Calculated properties

We ran r2SCAN+rVV10 on mixed H/F-terminated Si(111), made from the one-H-per-top-Si-atom surface by replacing 7.8 H per nm² with F (1.15 nm² cell) (remark: from a provisional projection) and found that its mean F-Si ICOHP (added F bonded to 1 Si) is -8.14 eV and its mean F-Si bond order ICOBI (added F bonded to 1 Si) is 0.67. When an O atom (bonded to 1 In, 1 Ga and 1 Zn; 2.70 Å from the defect) at an O vacancy holding one H (charge +1; as H on metal; the missing O was bonded to 2 Ga and 1 Zn; nearest metals Ga at 2.0 Å, Ga at 2.0 Å, Zn at 2.9 Å, Ga at 3.2 Å and Ga at 3.3 Å) in amorphous In-Ga-Zn oxide (In:Ga:Zn = 1:3:2) is calculated with LAK on r2SCAN geometries (remark: such values missed their lab check; a learned potential made the glass), the quadrupole coupling C_Q of ¹⁷O is 4.73 MHz.